Simulation summary

## monoclinic HfO2 in P21/c, Ta on Hf's site next to interstitial H
HSE06 hybrid DFT results
metastable (2+/+) CTL above the VBM: 4.32 eV
metastable (2+/+) CTL below the CBM: 1.37 eV
metastable (+/0) CTL above the VBM: 2.99 eV
metastable (+/0) CTL below the CBM: 2.70 eV